| Compound | Symmetry | System | Method | Remark | Result | measured |
|---|---|---|---|---|---|---|
| BAs, doped with 10^19.1 cm⁻³ Be, grown at 900 °C with anion share 0.5 | - | - | Our DFT code (r2SCAN) | an upper limit | compensating charge density (log10 of the value in cm⁻³) 12 | - |
| Nb3Sb4Te3 | Im-3m, cubic | (211) slab, terminated at a different atomic plane | DFT-r2SCAN | - | surface energy per unit area 0.82 J m-2 | - |
| Ba2PtBi | Fm-3m, cubic | - | DFT-r2SCAN | - | highest magnetic moment on any atom 0.18 μB; μ_0M 0.04 T; abs(P(E_F)) 51 %; ferromagnetic stabilization energy relative to the lowest competing magnetic order 7 meV per magnetic atom | - |
| TiN: the TiN(001) surface with 1 O and 2 H added, and 1 Ti removed, structure da1e3b | - | - | DFT-r2SCAN | - | E − E_initial -1.53 eV | - |
| NaNi2MnO6 | C2221 | - | r2SCAN+U | - | density ρ 4.13 g/cc; E_hull (compound itself excluded from the hull) 36 meV/atom | - |
| dihafnium silicide (Hf2Si) | I4/mcm, tetragonal | - | DFT-r2SCAN | - | heat of formation -0.79 eV atom⁻¹ | formation enthalpy = -188.3 kJ/mol, or -0.6505 eV/atom |
| CAN-type SiO2 at 400 K and 8 bar | - | 20% Xe in Kr, emptied to 0.02 bar | VASP (PBE-TS) | - | cyclic adsorption capacity 0.737 mmol/g; percentage released 86.0 % | - |
| K2Zr11NbTe8 | Pmma, orthorhombic | - | DFT-r2SCAN | - | magnetic moment 0.00 Bohr magnetons per atom | - |